First-principles data

| Crystal | System | Theory | Remark | Result |
|---|---|---|---|---|
| gaseous SiHFBr2 | name: dibromofluorosilane | binary-encounter-Bethe (BEB) theory on Hartree-Fock orbitals with an ωB97M-V threshold | not checked against measurements | total electron-impact ionization cross section at 12 eV 0.124 Å²; total electron-impact ionization cross section at 15 eV 1.51 Å²; total electron-impact ionization cross section at 20 eV 4.13 Å²; total electron-impact ionization cross section at 30 eV 7.71 Å²; total electron-impact ionization cross section at 50 eV 10.5 Å²; total electron-impact ionization cross section at 70 eV 11.0 Å² |
| diamond(100) slab with H surface coverage of 23.7 atoms per square nanometre, built from the bare (2×1) surface with symmetric dimers | reaction H(g) → H(surface), 1.01 nm² surface cell | HSE06//r2SCAN+rVV10 | r2SCAN+rVV10 missed its lab check on metals; a rebuilt layer, which a real surface needn't reach; r2SCAN+rVV10's magnetism here may be an artefact | cumulative average reaction energy up to this coverage, starting from zero -3.63 eV |
| interstitial H atom near the interface of a Si₄O₅N₂ layer on Si(001) | d = 1.3 Å into Si from interface 1, 1-fold Si coordination for q = +1, 1-fold for q = -1 | HISS | one site in one model; includes a wider rearrangement of the stack; a lower state of another sort isn't counted; not converged with the cell's size; its depth differs with its charge; the same calculation in HSE06 missed its lab check | effective correlation energy U_eff at charge state 0 -1.62 eV |
| SiO₂ (amorphous, surface OH: 4.1 nm⁻²) | band of the Si-O stretch of OH bonded to Si (mixed with the bend of OH bonded to Si; motion of the slab's own bonds; the highest in wavenumber of 3 such; one mode per cell) at the reacting site after the step O-SiHCl2* + H2O → O-SiHCl(OH)* + HCl (earlier: SiHCl3 binds at O-H and loses Cl as HCl), cell area 1.5 nm² | rev-vdW-DF2 | one small patch, and a learned potential made the glass; the product may have lower forms | average bond length for the stretching mode 1.622 Å |